- Cr1 Rh3 [Pm3̄m, cubic]: rVV10 DOS within ~0.2 eV of EF 1.009 states/eV per atom, ⟨vF⟩ 4.458 10⁵ m/s, spin polarization near the Fermi level 37.77 %, maximum local spin moment 1.824 μB
- HfPdCuGe2 [I-4m2]: r2SCAN+SOC DOS within ~0.2 eV of EF 0.248 states/eV per atom
- Al1 Au1 Cu1 Zr1 [F4̄3m, cubic]: PBEsol DOS within ~0.2 eV of EF 0.350 states/eV per atom, ⟨vF⟩ 6.426 10⁵ m/s, isotropic shear modulus μ (Hill approximation) 28.42 GPa, VRH-averaged elastic modulus E 80.10 GPa, c11 167.0 GPa, c12 137.5 GPa
- Co2 In3 [P3̄m1, trigonal]: PBEsol DOS within ~0.2 eV of EF 0.935 states/eV per atom, spin polarization near the Fermi level -23.55 %, maximum local spin moment 0.351 μB
- CuO (copper(II) oxide) [P4₂/mmc, tetragonal]: HSE06 DOS within ~0.2 eV of EF 0.374 states/eV per atom, ⟨vF⟩ 4.020 10⁵ m/s
- Cr3MnIn2 [P4mm]: PBEsol (remark: doubtful) DOS within ~0.2 eV of EF 0.929 states/eV per atom, spin polarization near the Fermi level 3.07 %, isotropic shear modulus μ (Hill approximation) 70.26 GPa, VRH-averaged elastic modulus E 171.4 GPa, c11 179.9 GPa, c12 56.33 GPa
- Bi1 Cd1 P1 [C2, monoclinic]: optB88-vdW DOS within ~0.2 eV of EF 0.067 states/eV per atom
- Fe2 Rh1 [Fd3̄m, cubic]: r2SCAN DOS within ~0.2 eV of EF 1.029 states/eV per atom, spin polarization near the Fermi level -74.89 %, maximum local spin moment 2.946 μB